Calculated properties

At the rev-vdW-DF2 level, Ge₂Al₂Te₅ (P3̄m1) (P = 1 GPa) shows a relative change in volume ΔV/V_0 of -2.499 %.
At the PBE+D3(BJ) level, MgSn2ZnO4 (P4/nmm) (at 2 GPa) shows a relative change in volume ΔV/V_0 of -4.508 %.
At the PBE level, ScNbO4 (P-4m2) (at 15 GPa) shows a relative change in volume ΔV/V_0 of -7.382 %.
According to PBEsol, niobium vanadium carbide (Nb₄VC₅) (R3̄m) (P = 2 GPa) has a relative change in volume ΔV/V_0 of -0.616 %.
At the PBEsol level, ordered W₀.₅Mo₀.₅ (R3̄m) (P = 6 GPa) shows a relative change in volume ΔV/V_0 of -2.040 %.
According to r2SCAN, ordered Ba₀.₅Sr₀.₅NbO₃ (P4/mmm) (P = 20 GPa) has a relative change in volume ΔV/V_0 of -8.454 %.
At the PBE level, hafnium zirconium oxide (HfZr₂O₆) (P3̄m1) (P = 2 GPa) shows a relative change in volume ΔV/V_0 of -0.821 %.
According to PBE+D3(BJ), Mg₃H₄Se₅ (P3̄m1) (P = 6 GPa) has a relative change in volume ΔV/V_0 of -13.38 %.
At the PBEsol level, ordered Zr₀.₅Ti₀.₅Se₂ (P4̄m2) (P = 1 GPa) shows a relative change in volume ΔV/V_0 of -1.139 %.
At the rev-vdW-DF2 level, MoPI (P6̄m2) (P = 1 GPa) shows a relative change in volume ΔV/V_0 of -1.738 %.
According to PBEsol, lead zinc sulfide (Pb₃ZnS₄) (R3̄m) (P = 4 GPa) has a relative change in volume ΔV/V_0 of -5.241 %.
At the PBE level, AlInO3 (R3c) (at 15 GPa) shows a relative change in volume ΔV/V_0 of -7.679 %.
According to PBE, calcite-type scandium borate (R3̄c) (P = 1.5 GPa) has a relative change in volume ΔV/V_0 of -0.947 %.
According to PBEsol, ordered Hf₀.₄Zr₀.₆O₂ (R3̄m) (P = 4 GPa) has a relative change in volume ΔV/V_0 of -1.469 %.
At the PBEsol level, manganese molybdenum nitride (MnMoN₂) (P6̄m2) (P = 6 GPa) shows a relative change in volume ΔV/V_0 of -1.736 %.
At the PBE level, ordered CdSn₀.₅Ge₀.₅O₃ (R3) (P = 12 GPa) shows a relative change in volume ΔV/V_0 of -6.524 %.
At the PBE level, InGaNAs (R3m) (at 2 GPa) shows a relative change in volume ΔV/V_0 of -2.341 %.
According to PBEsol, hafnium niobium titanium carbide (Hf₂Nb₂TiC₅) (I4mm) (P = 4 GPa) has a relative change in volume ΔV/V_0 of -1.377 %.
At the PBE level, TiLaO₂S (P4/mmm) (P = 6 GPa) shows a relative change in volume ΔV/V_0 of -4.170 %.
According to PBEsol, HgZnS2 (P3m1) (at 2 GPa) has a relative change in volume ΔV/V_0 of -2.829 %.
At the PBEsol level, geikielite (MgTiO3) (R-3) (at 9 GPa) shows a relative change in volume ΔV/V_0 of -4.643 %.
According to PBEsol, intermetallic Nb₂W₂Mo₃ (R3m) (P = 10 GPa) has a relative change in volume ΔV/V_0 of -3.837 %.
According to PBE+D3(BJ), ordered GaTe₀.₅Se₀.₅ (P6̄m2) (P = 4 GPa) has a relative change in volume ΔV/V_0 of -9.404 %.
At the PBE level, ordered Ba₀.₅Sr₀.₅ZrO₃ (P4/mmm) (P = 2 GPa) shows a relative change in volume ΔV/V_0 of -1.280 %.